MS-B86bl predicts that the V(Cu)⁰ defect in rhombohedral Al₄Cu₂Ag [R3̄m] (supercell size: 28 atoms) has an average DOS within approximately ±0.4 eV of the Fermi level of 0.302 states/eV per atom.

HSE12 predicts that rhombohedral Cu₂RhBa [R3m] (remark: doubtful: the average over energy may be far from the value at the Fermi level itself, and can even change the other way) has an average DOS within approximately ±0.4 eV of the Fermi level of 0.367 states/eV per atom.

r²SCAN gives a neutral Ge-on-Pt antisite (site 3 of 3) in Ca2Pt4NiGe3 [P-4m2] (30-atom cell) an average DOS within approximately ±0.4 eV of the Fermi level of 0.558 states/eV per atom.

WC gives cubic Zn₆Ru [Fm3̄m] an average DOS within approximately ±0.4 eV of the Fermi level of 0.348 states/eV per atom.

WC gives monoclinic Ag₄Au₃Mg₂ [C2/m] an average DOS within approximately ±0.4 eV of the Fermi level of 0.252 states/eV per atom.

HSE06 gives the V(C)⁰ defect (next to 6 Mo) in trigonal Mo₃CrC₂N₂ [P3m1] (supercell size: 32 atoms) an average DOS within approximately ±0.4 eV of the Fermi level of 0.344 states/eV per atom.

PBEsol predicts that the Nb(V) defect in L12 Co₃V (1/8 substitution) has an average DOS within approximately ±0.4 eV of the Fermi level of 1.017 states/eV per atom.

HSEsol gives the C(N) defect (next to 1 Ga and 3 In) in monoclinic GaInNAs [Cm] (1/8 substitution) an average DOS within approximately ±0.4 eV of the Fermi level of 0.120 states/eV per atom.

r2SCAN+rVV10 predicts that tetragonal MoZr₅ [P4/mmm] has an average DOS within approximately ±0.4 eV of the Fermi level of 1.409 states/eV per atom.

r²SCAN gives the Y(Sc)⁰ defect in tetragonal ScY₃Mg₂ [P4/mmm] (supercell size: 54 atoms) an average DOS within approximately ±0.4 eV of the Fermi level of 1.243 states/eV per atom.

PBEsol predicts that the V(Hf)⁰ defect in tetragonal TiHfSb [P4/nmm] (supercell size: 24 atoms) has an average DOS within approximately ±0.4 eV of the Fermi level of 0.731 states/eV per atom.

r²SCAN gives the V(Al)⁰ defect (site 1 of 3) in triclinic Al₃CaGe [P1] (supercell size: 25 atoms) an average DOS within approximately ±0.4 eV of the Fermi level of 0.370 states/eV per atom.

HISS gives cubic Pb₅Sn₃Cu₄ [P4̄3m] (remark: doubtful) an average DOS within approximately ±0.4 eV of the Fermi level of 0.513 states/eV per atom and an enthalpy of mixing ΔH_mix from the Fm3̄m end members CuSn₂ and CuPb₂ of 14.50 meV/atom.

optPBE-vdW gives monoclinic CuIrO₃ [C2/m] an average DOS within approximately ±0.4 eV of the Fermi level of 0.649 states/eV per atom.

r²SCAN gives NiPt7Al4 [Pm] an average DOS within approximately ±0.4 eV of the Fermi level of 0.407 states/eV per atom and an enthalpy of mixing ΔH_mix from the Pnma end members Ni₂Al and Pt₂Al of -12.86 meV/atom.

r2SCAN+SOC predicts that monoclinic Y₅Se₅S₂ [C2/m] has an average DOS within approximately ±0.4 eV of the Fermi level of 0.185 states/eV per atom.

PBEsol gives orthorhombic ZnCs₂Cl₃F₂ [Amm2] an average DOS within approximately ±0.4 eV of the Fermi level of 1.027 states/eV per atom.

r2SCAN+D3(BJ)-ATM gives trigonal Pt₃SnZrSe₁₀ [P3m1] an average DOS within approximately ±0.4 eV of the Fermi level of 0.122 states/eV per atom.

HISS gives the Cu(Ru) defect in tetragonal Ru₂SrGeAs [I4mm] (1/10 substitution) an average DOS within approximately ±0.4 eV of the Fermi level of 0.246 states/eV per atom.

WC gives the Cᵢ⁰ defect in trigonal NbHf₄TiC₆ [P3m1] (supercell size: 48 atoms) an average DOS within approximately ±0.4 eV of the Fermi level of 0.219 states/eV per atom.

HSE06 gives orthorhombic AlAu₂Ca [Pnma] an average DOS within approximately ±0.4 eV of the Fermi level of 0.274 states/eV per atom.

LDA predicts that the Na(Ca) defect (11-fold site) in rhombohedral Sn₂Pd₃Ca₂ [R3m] (25% Na doping) has an average DOS within approximately ±0.4 eV of the Fermi level of 0.486 states/eV per atom.

HSE06 predicts that orthorhombic Ga₂Ta₃Zr [Fmm2] has an average DOS within approximately ±0.4 eV of the Fermi level of 0.382 states/eV per atom.

LDA predicts that a neutral Pt-on-S antisite (site 6 of 6) in HfNbPtS6 [P3m1] (36-atom cell) has an average DOS within approximately ±0.4 eV of the Fermi level of 0.304 states/eV per atom.